First-principles data

At the r²SCAN level, the 119Sn Mössbauer spectrum of Ba4PtSn [C2/c] shows an isomer shift against CaSnO3 or SnO2 (Sn) of 1.98 mm/s, a quadrupole splitting (Sn) of -0.74 mm/s, a field gradient Vzz (Sn) of 8.68 ×10²¹ V/m² and a field gradient's asymmetry (Sn) of 0.40. According to r²SCAN, the Mössbauer signal from 119Sn nuclei in Ta2Ru3Sn [No. 47] has an isomer shift against CaSnO3 or SnO2 (Sn) of 1.31 mm/s, a quadrupole splitting (Sn) of 0.71 mm/s, a field gradient Vzz (Sn) of -7.77 ×10²¹ V/m² and a field gradient's asymmetry (Sn) of 0.82. At the r²SCAN level, the Mössbauer signal from 119Sn nuclei in La4NiSn [No. 11] shows an isomer shift against CaSnO3 or SnO2 (Sn) of 1.88 mm/s, a quadrupole splitting (Sn) of 0.46 mm/s, a field gradient Vzz (Sn) of -5.41 ×10²¹ V/m² and a field gradient's asymmetry (Sn) of 0.34.